Calculated properties

Y2GeO5 [P21/c]; r2SCAN; mean atoms-in-molecules (AIM) basin volume for Y: 12.4 Å3; mean atoms-in-molecules (AIM) basin volume for Ge: 8.2 Å3; mean atoms-in-molecules (AIM) basin volume for O: 14.9 Å3
Zr6CoS2 [Pnnm]; r2SCAN; 4d-projected electron count per Zr site in the occupied bands: 3.1; centroid of the occupied Zr 4d PDOS (EF = 0): -1.89 eV; 3d-projected electron count per Co site in the occupied bands: 7.9; centroid of the occupied Co 3d PDOS (EF = 0): -2.02 eV; 3p-projected electron count per S site in the occupied bands: 4.5; centroid of the occupied S 3p PDOS (EF = 0): -5.72 eV
Ga4Te3 [Pnnm]; r²SCAN+rVV10; calculated energy band gap: 0.40 eV
Ca2Pt4ZnAl3 [P-4m2]; r2SCAN; shear elastic modulus: 33.1 GPa; modulus of elasticity in tension: 90.8 GPa; Poisson ratio: 0.37; ρ: 9.07 g/cc; hydrostatic bulk modulus: 117 GPa; elastic anisotropy index Aᵁ: 0.45
Er4YAl15 [R-3m]; r2SCAN; ρλ along the worst axis: 22.8 ×10⁻¹⁶ Ω m²
Nb5Sb [Cmmm]; r2SCAN; formation energy per atom: -0.16 eV atom⁻¹
LiNd3SiS7 [P63]; r2SCAN; m* of holes parallel to the (001) plane: 4.2 m_e; hole eff. mass (c direction): 0.41 m_e
Zn4Ga7Al [P-3m1]; r2SCAN; CIE 1976 lightness: 93; a* coordinate in CIELAB color space: -1; CIELAB b*: -3; metric chroma C*ab: 3